Formula; Space group; System; Functional; Remark; Result
TiPd4; I4/m; (110) facet, 13.1-Å-thick slab; r2SCAN; -; density of states N(E) averaged over approximately EF ± 0.2 eV 0.856 states/eV per atom
La2PbO5; Pbam; -; HSE06; -; atomic volume 14 Å³ per atom
Sc5As4Se; I4/m; (110) facet, 6.0-Å-thick slab; LDA; doubtful: it includes the strain energy of another functional's geometry; surface energy γ 1.4 J m-2
USeTe; Pnma; -; PBEsol; -; "density of states N(E) averaged over approximately EF ± 0.4 eV 2.082 states/eV per atom; spin polarisation near the Fermi level 92.38 %; maximum spin magnetic moment on a single atom 1.918 μB"
B4CO4; -; (110) film, about 12 Å thick (on the ordered crystal's own axes), with S for the outermost O; PBEsol; -; E_vac − E_VBM 6.1 eV
HfIn7Bi8; C2; far pair; HSE06; doubtful: it includes the strain energy of another functional's geometry; pair association energy (negative favors association) 0.428 eV
GdLuNi4Al10; C2/m; -; r2SCAN; -; "density of states N(E) averaged over approximately EF ± 0.4 eV 0.307 states/eV per atom; spin polarisation near the Fermi level 0.22 %; maximum spin magnetic moment on a single atom 6.835 μB"
RuRhNi2Al4; P4/mmm; substitutional Co on the Ru site, substituted fraction x = 1/4; r2SCAN; -; "cell length a 4.129 angstrom; unit-cell parameter c 5.852 angstrom; avg. dopant–NN distance (8 neighbors) 2.491 angstrom; volumetric strain based on volume per atom -0.601 %"
MgZn3W4N8; C2/m; -; r2SCAN; doubtful; CBM effective mass 0.53 m0
ordered GaTe0.5S0.5; Cm; substitutional Zn on the Ga site (site 1 of 6), substituted fraction x = 1/18; r²SCAN+D3(BJ); -; "calculated widest gap in the density of states around EF 1.052 eV; calculated HOMO-LUMO gap 0.000 eV"
ordered Zr0.5Ti0.5Sb; P21; neutral interstitial Ti, 32 atoms per supercell; r²SCAN+SOC; -; density of states N(E) averaged over approximately EF ± 0.4 eV 0.582 states/eV per atom
NaSrCuF6; P312; -; WC; -; "calculated widest gap in the density of states around EF 4.723 eV; calculated HOMO-LUMO gap 1.199 eV"
PdPb2; -; thin film exposing the (100) face, thickness ≈ 14 Å, Sn substituted for the outermost Pb; PBEsol; -; workfunction 4.3 eV
HfNbTi3C5; R3m; neutral Ti-on-Nb antisite defect, 40 atoms per supercell; r2SCAN; -; density of states N(E) averaged over approximately EF ± 0.4 eV 0.187 states/eV per atom
In4AlP4Sb; I-4m2; (100) facet, 6.3-Å-thick slab; PBEsol; -; "average nearest-neighbor distance 2.517 angstrom; slab thickness between the outermost nuclei 5.197 angstrom; closest atom–atom distance 2.358 angstrom"
Pt5S5Se3Te2; P3m1; neutral Pt-on-Se antisite defect (site 2 of 3), 45 atoms per supercell; rVV10; -; density of states N(E) averaged over approximately EF ± 0.4 eV 0.316 states/eV per atom
Ni7GaP2; I4/mmm; (100) facet, 5.4-Å-thick slab; HSE06; -; workfunction 4.6 eV
Sc3Ir2Cu; Cmmm; neutral Ir vacancy, vs. pure elements, 24 atoms/cell; LDA; doubtful: it includes the strain energy of another functional's geometry; formation energy 2.6 eV
BaIrGa6; P4/mmm; substitutional K on the Ba site, substituted fraction x = 1/4; r²SCAN+SOC; -; density of states N(E) averaged over approximately EF ± 0.4 eV 0.378 states/eV per atom
In3Ga2P4Sb; Cm; (010) facet, 8.2-Å-thick slab; HSE06; -; calculated smallest direct gap 1.844 eV
La2CoPdC; P4/mmm; substitutional Cd on the Pd site, substituted fraction x = 1/6; r²SCAN-L; -; density of states N(E) averaged over approximately EF ± 0.4 eV 0.568 states/eV per atom
TaMo3Ge4Si4; Pm; neutral Si vacancy (next to 3 Ge, 3 Mo, 2 Si and 2 Ta), vs. pure elements, 24 atoms/cell; TM; doubtful: it includes the strain energy of another functional's geometry; formation energy 4.4 eV
ordered Hg0.25Zn0.75Te; Cm; (010) facet, 10.9-Å-thick slab; HSE06; -; "average nearest-neighbor distance 2.645 angstrom; slab thickness between the outermost nuclei 9.491 angstrom; closest atom–atom distance 2.591 angstrom"
Ti2NbRh3; P4/mmm; neutral Rh-on-Ti antisite defect, 24 atoms per supercell; r2SCAN; -; density of states N(E) averaged over approximately EF ± 0.4 eV 0.757 states/eV per atom
AgAu3Cu2Ga4; Amm2; -; LDA; doubtful: it includes the strain energy of another functional's geometry; alloy formation enthalpy from the I4mm parent compounds Ag2CuGa2 and Au2CuGa2 -12.83 meV/atom
SrCaGe; P4/nmm; (100) facet, 12.2-Å-thick slab; PBEsol; -; electron affinity (EA) 2.8 eV
wurtzite zinc telluride; -; substitutional Fe on the Zn site, doped with 5.56% iron; r²SCAN+rVV10; -; "M_tot per cell 4 μB; maximum spin magnetic moment on a single atom 3.415 μB"
YAu4Sn; P4/mmm; -; PBEsol; -; atomic volume 20 Å³ per atom
wurtzite-stannite Cu2HgSiS4; -; -; HSE03; -; "calculated widest gap in the density of states around EF 1.491 eV; calculated HOMO-LUMO gap 1.491 eV"
Mg5Rh4In; P4/mmm; (110) facet, 8.8-Å-thick slab; HSE06; -; density of states N(E) averaged over approximately EF ± 0.2 eV 0.384 states/eV per atom
β-magnesium silicide; -; neutral Si vacancy, 48-atom supercell, Si-rich conditions; r2SCAN; -; formation energy 2.9 eV
Hf2ZrTaSi2; Fmm2; substitutional Nb on the Hf site, substituted fraction x = 1/12; HSE06; -; density of states N(E) averaged over approximately EF ± 0.4 eV 0.355 states/eV per atom